DFT results

gaseous MoOCl4, name: tetrachlorooxomolybdenum by ωB97X-D3(BJ) -> R_Mo–O 1.627 angstrom, r(Mo-Cl) (center to ligand) 2.270 angstrom, Cl-Mo-Cl bond angle (min.) 86 deg, maximum bond angle θ(Cl-Mo-Cl) 151 deg, bond angle ∠(Cl–Mo–O) 104 deg
two-atom system of uncharged H and Li in free space, lowest-lying state found, measured from the free-atom dissociation limit by scalar-relativistic ωB97M-V (remark: not checked against measurements) -> V(r = 0.6 Å) 11.53 eV, V(r = 0.7 Å) 6.889 eV, V(r = 0.8 Å) 3.681 eV, V(r = 0.9 Å) 1.462 eV, V(r = 1 Å) -0.060 eV, V(r = 1.1 Å) -1.087 eV
zirconium-alloyed rutile TiO<sub>2</sub> containing 1 Zr in place of Ti per 8 formula units, (001) epilayer with -2% biaxial strain, sp. gr. C2/m by DD-PBE0 on r²SCAN+rVV10 geometries (remark: not checked against measurements) -> theoretical E<sub>gap</sub> 3.21 eV
glassy Sc<sub>2</sub>O<sub>3</sub>, reaction Sc-O + H2O → Sc-OH + H-O of one molecule with one Sc-O bond, site-averaged over 2 representative bonds by rev-vdW-DF2 on r²SCAN+rVV10 geometries (remark: barely checked against measurements; a learned potential made the glass; probably about 0.2 eV too low, to judge by coupled cluster on molecules; the search is unsure in glasses with a metal; many such bonds gave no path; the molecule may have easier ways to react; at some sites the attacked bond doesn't fully break; at some sites a higher saddle may lie on the way) -> relative TS energy ΔE<sub>TS</sub> (w.r.t. the gas-phase reactant and guest-free glass) 1.79 eV